Simulation summary

At the r2SCAN level, BaLaZr2SbO5 [P4/nmm] shows a magnetic moment of 0.00 μB per atom.